{"formula": "a-HfO₂ slab with 6.7 surface OH per nm²", "case": "reaction GeCl4 → GeCl3* + Cl*, slab cell with a surface area of 1.19 nm²", "xc": "r2SCAN+rVV10", "remark": "not checked against measurements; one patch of a glass that a learned potential made", "E(adsorbed products) − E(separated reactants) [eV]": -1.51}